compound, symmetry, case, theory, remark, result
AlSnV6, Pm-3, "Si replacing Al (Si_Al), 1 in 4", DFT (PBEsol), -, density of states within about 0.4 eV of the Fermi energy 1.326 states/eV per atom
AgPd5Y2, I4/mmm, -, vdW-DF-cx, -, density of states within about 0.4 eV of the Fermi energy 0.174 states/eV per atom
Ca2Zn3Ga4Si, P-4m2, "neutral Zn vacancy (5-fold site), 30-atom cell", GAM, -, density of states within about 0.4 eV of the Fermi energy 0.310 states/eV per atom
AlB2Ir5Mg2, P4/mbm, "neutral Mg-on-Ir antisite defect (Mg_Ir) (4-fold site), 40-atom cell", DFT (PBEsol), -, density of states within about 0.4 eV of the Fermi energy 0.269 states/eV per atom
Co3RuSi8, Fmmm, "Ni replacing Co (Ni_Co) (site 2 of 2), 1 in 6", HISS+SOC, -, density of states within about 0.4 eV of the Fermi energy 0.283 states/eV per atom
B6CaCr2, Immm, "neutral interstitial N atom (N_i), 27-atom cell", HSE06 hybrid DFT, -, density of states within about 0.4 eV of the Fermi energy 0.312 states/eV per atom
Ba3LaMg4, P4/mmm, -, BLYP, -, density of states within about 0.4 eV of the Fermi energy 0.945 states/eV per atom
Mo4InGeC2, P-6m2, "Cl substituting for C, 1 in 8", vdW-DF3-opt2, -, density of states within about 0.4 eV of the Fermi energy 0.574 states/eV per atom
CoInNiSb, Pmma, -, r2SCAN meta-GGA, -, density of states within about 0.4 eV of the Fermi energy 0.541 states/eV per atom; electron spin polarization in an energy window around E_F -19.10 %; largest single-site spin moment (m_max) 1.310 Bohr magnetons
C2Nb2TiW, Pm, "neutral Ti self-interstitial (Ti_i), 24-atom cell", BEEF-vdW, -, density of states within about 0.4 eV of the Fermi energy 0.502 states/eV per atom
AsBiZr2, P6_3/mmc, "Cd replacing Bi (Cd_Bi), 1 in 8", HSEsol, -, density of states within about 0.4 eV of the Fermi energy 0.337 states/eV per atom
Be7FeCu8, I4/mmm, close pair, DFT-LDA, -, density of states within about 0.4 eV of the Fermi energy 0.347 states/eV per atom; electron spin polarization in an energy window around E_F -18.03 %; total magnetic moment per cell 4.102 Bohr magnetons; largest single-site spin moment (m_max) 2.019 Bohr magnetons
Ba2HfO6Ta, Fm-3m, "Rb replacing Ba (Rb_Ba), 1 in 8", r2SCAN meta-GGA, -, density of states within about 0.4 eV of the Fermi energy 0.171 states/eV per atom
TmFe4Cu3O12, Im-3, "neutral Fe vacancy, 40-atom cell", DFT (PBEsol), -, density of states within about 0.4 eV of the Fermi energy 0.681 states/eV per atom; electron spin polarization in an energy window around E_F -57.18 %; total magnetic moment per cell 14.94 Bohr magnetons; largest single-site spin moment (m_max) 1.746 Bohr magnetons
Cr3Si-type Mo3Pt, -, "Pd replacing Mo (Pd_Mo), 8.33% Pd", r²SCAN+SOC, doubtful, density of states within about 0.4 eV of the Fermi energy 0.814 states/eV per atom
Pt2Se8SnTi, P-1, "Nb replacing Pt (Nb_Pt), 1 in 4", HSE06 hybrid DFT, -, density of states within about 0.4 eV of the Fermi energy 0.129 states/eV per atom